DFT results

Copper replacing germanium in triclinic ordered GeSe$_{0.75}$S$_{0.25}$ [P-1, triclinic] (an ordered alloy, on the 2i site with 1 S + 2 Se neighbours at a mean 2.53 Å) was studied in r2SCAN+rVV10, where its Bader charge of the Cu atom (defect charge 0) equals 0.48 e, its Bader charge of the Cu atom (defect charge -1) equals 0.41 e and its Bader charge of the Cu atom (defect charge -3) equals 0.23 e.